Computed values

formula & case & theory & remark & mean ICOHP for F-Ti pairs where the added F binds to 1 Ti [eV] & mean F-Ti bond order (ICOBI) for added F bonded to 1 Ti \\
\hline
rearranged form of fluorinated rutile TiO2(110), with terminal F and bridging F, after replacing 0.9 O per nm² by 2 F each & surface unit cell of 1.15 nm² & r2SCAN+rVV10 & from a provisional projection; sensitive to the slab's thickness & -6.83 & 1.03 \\